Calculated properties

Sb6Se2Te7 in Cm, #8, neutral tellurium antisite on the selenium site (TeSe) (6-fold site), vs. pure elements, 45 atoms/cell by PET-OMAD-S (machine-learned potential) (remark: doubtful: it includes the strain energy of another functional's geometry) → defect formation enthalpy ΔH_f 0.27 eV
Ca3ZnAl3Sn2 in P31m, #157, neutral native zinc interstitial (Zn_i), vs. pure elements, 27 atoms/cell by PET-OMat-S (machine-learned potential) → defect formation enthalpy ΔH_f 1.23 eV
VNbCSn in P-6m2, #187, neutral vanadium vacancy (Vac_V), vs. pure elements, 32 atoms/cell by hybrid DFT (HSE06) (remark: doubtful: it includes the strain energy of another functional's geometry) → defect formation enthalpy ΔH_f 2.45 eV
LaRhSn3 in I4mm, #107, neutral tin vacancy (VSn) (9-fold site), vs. pure elements, 25 atoms/cell by GAM (remark: doubtful: it includes the strain energy of another functional's geometry) → defect formation enthalpy ΔH_f 1.19 eV
Y3PdIn5 in P31m, #157, neutral native indium interstitial (In_i), vs. pure elements, 27 atoms/cell by DFT-PBEsol (remark: doubtful: a label or description may not fit the structure that was computed) → defect formation enthalpy ΔH_f 2.29 eV
LaY2Lu3O9 in Cm, neutral Lu-on-Y antisite (site 1 of 2), 30-atom cell, from the pure elements by PET-OMat-S+D3(BJ) (machine-learned potential) → defect formation enthalpy ΔH_f -0.12 eV
WMo3STe7 in Cm, #8, neutral tellurium vacancy (VTe) (site 1 of 7), vs. pure elements, 24 atoms/cell by r²SCAN+rVV10 → defect formation enthalpy ΔH_f 2.84 eV
ScPt2Zn in P4/mmm, #123, neutral scandium vacancy (VSc), vs. pure elements, 32 atoms/cell by MACE-MPA-0 (machine-learned potential) → defect formation enthalpy ΔH_f 3.77 eV